Simulation summary

r2SCAN+rVV10 predicts that cubic ordered ZnTe₀.₂₅Se₀.₇₅ in P-43m has a magnetic moment per atom of 0.00 μB per atom.
r2SCAN+rVV10 predicts that tetragonal Sc₅GaTe₄ in I4/m has a calculated density of 5.45 g/cc, a signed distance to the hull of all other phases (positive above) of 35 meV/atom, an atomization energy per atom of 4.60 eV per atom and an electronic density of states at the Fermi level N(E_F) of 0.44 per eV per atom.